Calculated properties

[r2SCAN meta-GGA] tetragonal La3Pd2Si2N3 [I4/mmm, tetragonal]: 450 nm reflectance = 28 %, 550 nm reflectance = 25 %, 633 nm reflectance = 23 %, 650 nm reflectance = 23 %
[r2SCAN meta-GGA] orthorhombic intermetallic Ca2AuIn3 [Pmm2, orthorhombic]: d_NN(Au–In) = 2.76 angstrom, In–In nearest-neighbor distance = 2.87 angstrom, d_NN(Ca–Au) = 3.21 angstrom, d_NN(Ca–In) = 3.22 angstrom